Computed values

hexagonal-phase La$_{2}$O$_{3}$(0001) hydroxylated to 10.0 OH groups/nm², tetrakis(dimethylamido)hafnium adsorbed, 1.20 nm² cell
functional: transition-state theory on rev-vdW-DF2//r2SCAN+rVV10
remark: not checked against measurements; includes a rearrangement of the surface; the slab has a lower form; the surface has many forms, and lower ones may exist
Arrhenius activation energy E$_{a}$,des for desorption of the intact molecule, T = 250 °C: 1.35 eV
log10(k$_{des}$/s⁻¹) for molecular desorption at 150 °C: 8.7
log10(k$_{des}$/s⁻¹) for molecular desorption at 250 °C: 11.8

OH-terminated disordered RuO$_{2}$ layer on Ru(0001) at 3.8 OH/nm², modelling native ruthenium oxide, bis(ethylcyclopentadienyl)ruthenium adsorbed on a full inhibitor layer of bis(dimethylamino)dimethylsilane (bound by SiMe2(NMe2)2 + H* → SiC4H12N* + C2H7N; 1.9 per nm²), less one molecule per cell,, 1.57 nm² cell
functional: transition-state theory on rev-vdW-DF2//r2SCAN+rVV10
remark: not checked against measurements; its electronic state is in doubt; one patch of a glass that a learned potential made; with estimated vibrations
Arrhenius activation energy E$_{a}$,des for desorption of the intact molecule, T = 250 °C: 0.72 eV
log10(k$_{des}$/s⁻¹) for molecular desorption at 150 °C: 9.6
log10(k$_{des}$/s⁻¹) for molecular desorption at 250 °C: 11.3
log10(k$_{des}$/s⁻¹) for molecular desorption at 350 °C: 12.4

bare W(110), tetrakis(dimethylamido)hafnium adsorbed on a full inhibitor layer of 1-hexene (bound by BuCHCH2 → C6H11* + ½ H2; 3.4 per nm²), less one molecule per cell,, 1.48 nm² cell
functional: transition-state theory on rev-vdW-DF2//r2SCAN+rVV10
remark: not checked against measurements; with estimated vibrations
Arrhenius activation energy E$_{a}$,des for desorption of the intact molecule, T = 250 °C: 0.68 eV
log10(k$_{des}$/s⁻¹) for molecular desorption at 150 °C: 11.0
log10(k$_{des}$/s⁻¹) for molecular desorption at 250 °C: 12.6

clean TiC(100) surface, tetrakis(dimethylamido)hafnium adsorbed on a full inhibitor layer of butanethiol (bound by BuSH → C4H9S* + H*; 2.5 per nm²), less one molecule per cell,, 1.21 nm² cell
functional: transition-state theory on rev-vdW-DF2//r2SCAN+rVV10
remark: not checked against measurements; crowded by its periodic images; with estimated vibrations
Arrhenius activation energy E$_{a}$,des for desorption of the intact molecule, T = 250 °C: 1.74 eV
log10(k$_{des}$/s⁻¹) for molecular desorption at 150 °C: 1.7
log10(k$_{des}$/s⁻¹) for molecular desorption at 250 °C: 5.7
log10(k$_{des}$/s⁻¹) for molecular desorption at 350 °C: 8.4